First-principles data

With PBEsol, we obtain for MoW3N4 [Amm2] a formation enthalpy of -0.3 eV/atom.
Calculations on Sn5SSe4 [C2/m] with AM05 yield a V/N of 26 Å^3/atom.